Relaxed structures from a DFT study of the reaction SiHCl3(g) → SiHCl2* + Cl* (dissociative adsorption; SiHCl2 goes to the Ge atom and Cl to the Ga atom) at the two atoms of one dimer (bare Ge and bare Ga) on otherwise H-covered Ge(001)-2×1

They can include metastable forms and reference structures, such as a clean host or a free molecule. Learned potentials proposed many of the starting structures, and made any amorphous part.

A slab (Cl3GaGe111H47Si, net moment 1 μB), relaxed in r2SCAN+rVV10 with the first 64 atoms held:
163
Lattice="16.001 0 0 0 16.001 0 0 0 27.5" pbc="T T F"
H 2 0.829 6
H 6 0.829 6
H 10.001 0.829 6
H 14.001 0.829 6
H 2 3.171 6
H 6 3.171 6
H 10.001 3.171 6
H 14.001 3.171 6
H 2 4.829 6
H 6 4.829 6
H 10.001 4.829 6
H 14.001 4.829 6
H 2 7.171 6
H 6 7.171 6
H 10.001 7.171 6
H 14.001 7.171 6
H 2 8.83 6
H 6 8.83 6
H 10.001 8.83 6
H 14.001 8.83 6
H 2 11.172 6
H 6 11.172 6
H 10.001 11.172 6
H 14.001 11.172 6
H 2 12.83 6
H 6 12.83 6
H 10.001 12.83 6
H 14.001 12.83 6
H 2 15.172 6
H 6 15.172 6
H 10.001 15.172 6
H 14.001 15.172 6
Ge 2 2 7
Ge 6 2 7
Ge 10.001 2 7
Ge 14.001 2 7
Ge 2 6 7
Ge 6 6 7
Ge 10.001 6 7
Ge 14.001 6 7
Ge 2 10.001 7
Ge 6 10.001 7
Ge 10.001 10.001 7
Ge 14.001 10.001 7
Ge 2 14.001 7
Ge 6 14.001 7
Ge 10.001 14.001 7
Ge 14.001 14.001 7
Ge 0 2 8.414
Ge 4 2 8.414
Ge 8.001 2 8.414
Ge 12.001 2 8.414
Ge 0 6 8.414
Ge 4 6 8.414
Ge 8.001 6 8.414
Ge 12.001 6 8.414
Ge 0 10.001 8.414
Ge 4 10.001 8.414
Ge 8.001 10.001 8.414
Ge 12.001 10.001 8.414
Ge 0 14.001 8.414
Ge 4 14.001 8.414
Ge 8.001 14.001 8.414
Ge 12.001 14.001 8.414
Ge 4.029 0 9.819
Ge 7.966 0 9.818
Ge 12.033 0 9.821
Ge 15.968 0 9.822
Ge 4.027 3.997 9.816
Ge 7.972 4.001 9.82
Ge 12.031 4.003 9.827
Ge 15.97 3.998 9.818
Ge 4.032 8.001 9.821
Ge 7.976 8.002 9.83
Ge 12.032 8.001 9.83
Ge 15.964 8.001 9.828
Ge 4.029 12.003 9.816
Ge 7.978 11.999 9.824
Ge 12.033 11.997 9.829
Ge 15.97 12.003 9.82
Ge 1.999 0.002 11.147
Ge 9.998 -0.002 11.139
Ge 1.999 3.999 11.144
Ge 1.999 8.003 11.147
Ge 2 12.004 11.145
Ge 9.997 4.005 11.159
Ge 10.006 8.002 11.173
Ge 10.003 11.988 11.169
Ge 5.997 0.001 11.312
Ge 14.001 0 11.322
Ge 5.996 3.99 11.302
Ge 14.008 3.997 11.317
Ge 6 8.001 11.316
Ge 13.997 8.003 11.338
Ge 5.999 12.011 11.302
Ge 14.008 12.002 11.322
Ge 1.998 2.002 12.511
Ge 9.997 1.994 12.505
Ge 2.003 5.999 12.505
Ge 10.015 6.005 12.548
Ge 2.002 10.005 12.509
Ge 2.001 14.003 12.508
Ge 9.998 14.005 12.506
Ge 10.032 9.987 12.57
Ge 5.997 1.998 12.772
Ge 13.999 2 12.784
Ge 5.995 5.982 12.755
Ge 14.002 5.988 12.786
Ge 5.999 10.019 12.755
Ge 14.004 10.014 12.799
Ge 5.999 14.005 12.77
Ge 14 14.002 12.786
Ge 3.894 5.989 14.05
Ge 3.898 10.015 14.049
Ge 0.118 2.001 14.074
Ge 3.883 2 14.067
Ge 8.112 1.996 14.06
Ge 11.876 1.986 14.066
Ge 0.126 5.999 14.07
Ge 8.076 6.006 14.076
Ge 11.919 5.956 14.121
Ge 0.129 10.009 14.079
Ge 8.079 9.995 14.081
Ge 0.122 14.003 14.071
Ge 3.887 14.006 14.063
Ge 8.112 14.007 14.06
Ge 11.877 14.015 14.068
Ge 11.936 10.04 14.162
Ga 11.068 7.99 15.121
Ge 0.757 0.001 15.333
Ge 3.252 0.001 15.329
Ge 8.743 0 15.328
Ge 11.237 0.001 15.331
Ge 0.762 4.001 15.334
Ge 3.257 4.002 15.328
Ge 8.731 3.997 15.32
Ge 11.226 3.963 15.334
Ge 0.819 8.002 15.304
Ge 3.304 8.002 15.298
Ge 0.774 12.01 15.334
Ge 3.266 12.005 15.324
Ge 8.729 12.007 15.322
Ge 11.224 12.046 15.347
Ge 8.604 7.999 15.395
H 13.966 7.424 16.241
H 3.822 8.001 16.747
H 0.224 -0.002 16.776
H 3.791 0.001 16.77
H 8.202 0 16.769
H 11.774 0.002 16.773
H 11.749 3.95 16.782
H 0.227 4.005 16.778
H 3.797 4.008 16.769
H 8.199 3.979 16.764
H 0.359 7.994 16.776
H 0.256 12.028 16.782
H 3.807 12.002 16.764
H 8.193 12.026 16.764
H 11.736 12.079 16.797
Si 13.685 7.98 17.568
Cl 14.108 9.957 17.652
Cl 11.651 7.769 17.86
Cl 14.636 6.968 19.038

A slab (Cl3GaGe111H47Si, net moment 1 μB), relaxed in r2SCAN+rVV10 with the first 64 atoms held:
163
Lattice="16.001 0 0 0 16.001 0 0 0 27.5" pbc="T T F"
H 2 0.829 6
H 6 0.829 6
H 10.001 0.829 6
H 14.001 0.829 6
H 2 3.171 6
H 6 3.171 6
H 10.001 3.171 6
H 14.001 3.171 6
H 2 4.829 6
H 6 4.829 6
H 10.001 4.829 6
H 14.001 4.829 6
H 2 7.171 6
H 6 7.171 6
H 10.001 7.171 6
H 14.001 7.171 6
H 2 8.83 6
H 6 8.83 6
H 10.001 8.83 6
H 14.001 8.83 6
H 2 11.172 6
H 6 11.172 6
H 10.001 11.172 6
H 14.001 11.172 6
H 2 12.83 6
H 6 12.83 6
H 10.001 12.83 6
H 14.001 12.83 6
H 2 15.172 6
H 6 15.172 6
H 10.001 15.172 6
H 14.001 15.172 6
Ge 2 2 7
Ge 6 2 7
Ge 10.001 2 7
Ge 14.001 2 7
Ge 2 6 7
Ge 6 6 7
Ge 10.001 6 7
Ge 14.001 6 7
Ge 2 10.001 7
Ge 6 10.001 7
Ge 10.001 10.001 7
Ge 14.001 10.001 7
Ge 2 14.001 7
Ge 6 14.001 7
Ge 10.001 14.001 7
Ge 14.001 14.001 7
Ge 0 2 8.414
Ge 4 2 8.414
Ge 8.001 2 8.414
Ge 12.001 2 8.414
Ge 0 6 8.414
Ge 4 6 8.414
Ge 8.001 6 8.414
Ge 12.001 6 8.414
Ge 0 10.001 8.414
Ge 4 10.001 8.414
Ge 8.001 10.001 8.414
Ge 12.001 10.001 8.414
Ge 0 14.001 8.414
Ge 4 14.001 8.414
Ge 8.001 14.001 8.414
Ge 12.001 14.001 8.414
Ge 4.029 0 9.821
Ge 7.965 0 9.819
Ge 12.032 0 9.821
Ge 15.969 0 9.821
Ge 4.03 3.999 9.819
Ge 7.971 4.002 9.824
Ge 12.03 4.002 9.824
Ge 15.974 3.997 9.816
Ge 4.034 8 9.822
Ge 7.974 8.001 9.832
Ge 12.03 8 9.829
Ge 15.965 8.001 9.826
Ge 4.031 12.002 9.819
Ge 7.972 11.999 9.825
Ge 12.03 11.999 9.825
Ge 15.974 12.004 9.816
Ge 1.999 0 11.148
Ge 9.997 -0.001 11.14
Ge 2.001 4 11.146
Ge 2 8 11.146
Ge 2.001 12.002 11.146
Ge 9.998 4.008 11.159
Ge 10.004 8 11.172
Ge 10 11.992 11.162
Ge 5.997 0 11.317
Ge 14.002 -0.001 11.319
Ge 5.997 3.998 11.314
Ge 14.009 3.993 11.307
Ge 5.999 8 11.323
Ge 13.996 8.001 11.331
Ge 5.997 12.004 11.313
Ge 14.009 12.009 11.308
Ge 1.999 2 12.511
Ge 9.997 1.996 12.504
Ge 2.001 6 12.508
Ge 2.002 10.002 12.508
Ge 1.999 14.001 12.511
Ge 9.997 14.004 12.507
Ge 10.017 6.006 12.552
Ge 10.022 9.992 12.556
Ge 5.996 1.999 12.777
Ge 14.002 1.999 12.778
Ge 5.995 5.992 12.778
Ge 14.007 5.98 12.772
Ge 5.995 10.01 12.776
Ge 14.008 10.022 12.772
Ge 5.997 14.002 12.778
Ge 14.001 14.002 12.78
Ge 0.117 2 14.071
Ge 3.881 2 14.07
Ge 8.114 1.995 14.062
Ge 11.88 1.982 14.06
Ge 11.935 5.95 14.112
Ge 0.118 5.997 14.063
Ge 3.88 5.998 14.067
Ge 8.089 6.019 14.095
Ge 0.12 10.005 14.062
Ge 3.881 10.003 14.067
Ge 8.089 9.989 14.091
Ge 11.941 10.059 14.118
Ge 0.117 14.001 14.071
Ge 3.881 14.001 14.069
Ge 8.114 14.004 14.065
Ge 11.879 14.016 14.064
Ga 11.146 8.006 15.099
Ge 0.752 0 15.331
Ge 3.247 0 15.33
Ge 8.748 0 15.33
Ge 11.242 0 15.329
Ge 0.753 4.001 15.33
Ge 3.248 4 15.33
Ge 8.74 3.996 15.321
Ge 11.238 3.96 15.329
Ge 0.748 8.001 15.32
Ge 3.246 8.001 15.325
Ge 0.754 12 15.33
Ge 3.248 12.001 15.33
Ge 8.74 12.004 15.328
Ge 11.235 12.042 15.339
Ge 8.666 8.007 15.41
H 0.217 0 16.774
H 3.783 0.001 16.773
H 8.211 0.002 16.772
H 11.783 0.003 16.77
H 11.769 3.949 16.777
H 0.216 4.003 16.773
H 3.784 4.001 16.773
H 8.217 3.973 16.771
H 0.213 8.001 16.764
H 3.776 8.001 16.769
H 0.216 11.997 16.772
H 3.785 12.002 16.773
H 8.212 12.022 16.773
H 11.766 12.055 16.784
H 10.037 5.985 17.558
Cl 12.171 7.919 17.71
Si 10.663 6.814 18.592
Cl 9.328 8.091 19.41
Cl 11.505 5.658 20.023

A slab (Cl3GaGe111H47Si, net moment 1 μB), relaxed in r2SCAN+rVV10 with the first 64 atoms held:
163
Lattice="16.001 0 0 0 16.001 0 0 0 27.5" pbc="T T F"
H 2 0.829 6
H 6 0.829 6
H 10.001 0.829 6
H 14.001 0.829 6
H 2 3.171 6
H 6 3.171 6
H 10.001 3.171 6
H 14.001 3.171 6
H 2 4.829 6
H 6 4.829 6
H 10.001 4.829 6
H 14.001 4.829 6
H 2 7.171 6
H 6 7.171 6
H 10.001 7.171 6
H 14.001 7.171 6
H 2 8.83 6
H 6 8.83 6
H 10.001 8.83 6
H 14.001 8.83 6
H 2 11.172 6
H 6 11.172 6
H 10.001 11.172 6
H 14.001 11.172 6
H 2 12.83 6
H 6 12.83 6
H 10.001 12.83 6
H 14.001 12.83 6
H 2 15.172 6
H 6 15.172 6
H 10.001 15.172 6
H 14.001 15.172 6
Ge 2 2 7
Ge 6 2 7
Ge 10.001 2 7
Ge 14.001 2 7
Ge 2 6 7
Ge 6 6 7
Ge 10.001 6 7
Ge 14.001 6 7
Ge 2 10.001 7
Ge 6 10.001 7
Ge 10.001 10.001 7
Ge 14.001 10.001 7
Ge 2 14.001 7
Ge 6 14.001 7
Ge 10.001 14.001 7
Ge 14.001 14.001 7
Ge 0 2 8.414
Ge 4 2 8.414
Ge 8.001 2 8.414
Ge 12.001 2 8.414
Ge 0 6 8.414
Ge 4 6 8.414
Ge 8.001 6 8.414
Ge 12.001 6 8.414
Ge 0 10.001 8.414
Ge 4 10.001 8.414
Ge 8.001 10.001 8.414
Ge 12.001 10.001 8.414
Ge 0 14.001 8.414
Ge 4 14.001 8.414
Ge 8.001 14.001 8.414
Ge 12.001 14.001 8.414
Ge 4.029 0 9.82
Ge 7.966 0 9.819
Ge 12.032 0 9.821
Ge 15.969 0 9.822
Ge 4.03 3.999 9.819
Ge 7.972 4.002 9.824
Ge 12.031 4.002 9.824
Ge 15.974 3.997 9.816
Ge 4.034 8.001 9.822
Ge 7.974 8.001 9.832
Ge 12.03 8 9.829
Ge 15.964 8.001 9.826
Ge 4.031 12.002 9.819
Ge 7.972 11.999 9.825
Ge 12.03 11.999 9.825
Ge 15.974 12.004 9.817
Ge 1.999 0 11.148
Ge 9.998 0 11.14
Ge 2.001 3.999 11.146
Ge 2 8.001 11.146
Ge 2.001 12.002 11.146
Ge 9.999 4.009 11.16
Ge 10.004 8.002 11.173
Ge 9.999 11.992 11.162
Ge 5.997 0 11.316
Ge 14.001 0 11.319
Ge 5.997 3.997 11.314
Ge 14.009 3.992 11.307
Ge 6 8.001 11.324
Ge 13.996 8.001 11.331
Ge 5.998 12.003 11.315
Ge 14.009 12.009 11.308
Ge 1.999 2 12.51
Ge 9.998 1.997 12.505
Ge 2.001 6 12.508
Ge 2.002 10.001 12.508
Ge 1.999 14 12.511
Ge 9.998 14.005 12.506
Ge 10.019 6.008 12.552
Ge 10.021 9.993 12.556
Ge 5.997 1.999 12.776
Ge 14.001 2 12.78
Ge 5.995 5.992 12.776
Ge 14.007 5.979 12.771
Ge 5.998 10.008 12.779
Ge 14.006 10.022 12.772
Ge 5.998 14.002 12.777
Ge 14.001 14.002 12.78
Ge 0.117 2 14.07
Ge 3.882 2 14.069
Ge 8.114 1.996 14.062
Ge 11.879 1.986 14.065
Ge 11.937 5.947 14.113
Ge 0.119 5.996 14.063
Ge 3.881 5.998 14.066
Ge 8.089 6.016 14.093
Ge 0.119 10.005 14.062
Ge 3.881 10.002 14.067
Ge 8.091 9.986 14.1
Ge 11.937 10.057 14.118
Ge 0.117 14.001 14.07
Ge 3.882 14.001 14.069
Ge 8.115 14.004 14.063
Ge 11.879 14.016 14.064
Ga 11.147 8 15.101
Ge 0.752 0 15.331
Ge 3.248 0 15.33
Ge 8.748 0 15.328
Ge 11.242 0.001 15.328
Ge 0.754 4 15.329
Ge 3.249 4 15.329
Ge 8.738 3.997 15.322
Ge 11.234 3.964 15.336
Ge 0.748 8.001 15.32
Ge 3.246 8 15.325
Ge 0.754 12 15.33
Ge 3.248 12.001 15.33
Ge 8.74 12.006 15.328
Ge 11.237 12.042 15.34
Ge 8.664 7.998 15.42
H 0.218 -0.001 16.773
H 3.783 0.001 16.772
H 8.209 0 16.77
H 11.78 0.002 16.77
H 0.218 4.001 16.772
H 3.785 4.001 16.772
H 8.209 3.971 16.769
H 11.761 3.955 16.783
H 0.212 8 16.763
H 3.778 8 16.769
H 0.216 11.997 16.772
H 3.785 12.001 16.773
H 8.206 12.038 16.771
H 11.772 12.061 16.783
Cl 12.3 7.962 17.662
H 9.709 6.951 18.407
Cl 9.755 9.836 18.669
Si 10.614 8.014 18.851
Cl 11.209 7.703 20.761
